formula; space group; theory; result
cobalt ruthenium silicide (Co3RuSi4); No. 146; PBEsol; "density of states within about 0.2 eV of the Fermi level 0.594 states/eV per atom; spin polarisation near the Fermi level -38.48 %; largest spin moment on one atom 0.256 μB"
GeSi3; No. 31; LDA; volume 20.0 Å³ per atom
rhodium antimonide (Rh2Sb); No. 225; r2SCAN; bulk modulus 177 GPa
intermetallic Ta5Mo3; No. 155; EAM (force field); bulk modulus 215 GPa